Simulation summary

| Formula | Symmetry | System | Functional | Result |
|---|---|---|---|---|
| GaCuPdIr | F$\bar{4}$3m | 193Ir nuclear gamma resonance (NGR) spectrum | r2SCAN | Ir isomer shift relative to Ir metal -1.19 mm/s; quadrupole splitting (QS) at the Ir site 0.00 mm/s |
| Y2Pd3ZnAl4 | P-4m2 | - | r2SCAN | unscreened free-carrier plasma energy ħω_p 5.10 eV; minimum Drude plasma frequency over polarization directions 3.63 eV; lowest-energy plasmon 14.16 eV; LSPR quality factor −ε′/ε″ (λ = 633 nm) 1.2; opaque-surface solar absorptance α$_{sol}$ 31 %; visible light transmittance of a 10 nm film 45 % |
| ZnAgTi$_2$ | P4/mmm | - | r2SCAN | average Bader volume of Ti 12.5 Å³; average Bader volume of Ag 21.2 Å³; average Bader volume of Zn 18.8 Å³ |
| PtSr$_2$Ge$_3$ | Fmmm | - | r2SCAN | small-sphere absorption in water over the 400–700 nm range 13 μm²/μm³; small-sphere absorption in water over the 700–1350 nm range 6.8 μm²/μm³ |
| RbLaNb2O7 | P4/mmm | - | r2SCAN | electron DOS effective mass 1.4 m_e; effective density of states in the conduction band at 300 K 4.4e+19 per cm³; spacing of the two lowest CBs 0.03 eV; effective hole mass 3.0 m_e; hole DOS effective mass 6.2 m_e; N$_V$ (300 K) 3.8e+20 per cm³ |
| VTa$_2$Si$_2$ | P4/mbm | - | r2SCAN | d$_{NN}$(Si–Si) 2.38 Å; shortest Ta–Si bond length 2.54 Å; shortest V–Si bond length 2.54 Å |
| ZnRb$_2$GeSe$_4$ | I$\bar{4}$2m | - | r²SCAN+rVV10 | elastic stiffness constant C$_{11}$ 47.0 GPa; elastic stiffness constant C$_{12}$ 15.2 GPa; elastic stiffness constant C$_{13}$ 11.0 GPa; elastic stiffness constant C$_{33}$ 87.3 GPa; elastic stiffness constant C$_{44}$ 14.4 GPa; elastic stiffness constant C$_{66}$ 11.0 GPa |
| InRhTm$_4$ | F$\bar{4}$3m | - | r2SCAN | elastic stiffness constant C$_{11}$ 119 GPa; elastic stiffness constant C$_{12}$ 46.5 GPa; elastic stiffness constant C$_{44}$ 36.3 GPa |